Simulation summary

## gas-phase ion-pair formation e⁻ + GaMe2(StBu) → GaMe2⁺ + StBu⁻ + e⁻
B2GP-PLYP-D3(BJ)//ωB97X-D3(BJ) results
remark: not checked against measurements
Eth (thermochemical, 0 K): 7.55 eV